DFT results

| Compound | Space group | System | Functional | Mass-weighted displacement ΔQ between the charge states (0/-1) [amu^½ Å] | Largest displacement of an atom between the charge states (0/-1) [Å] |
|---|---|---|---|---|---|
| monoclinic HfO2 | P21/c | F on O's site, on the O site with 3 Hf neighbours at a mean 2.08 Å, net spin 1 μB at charge 0 and 0 μB at charge -1 | HISS | 2.44 | 0.13 |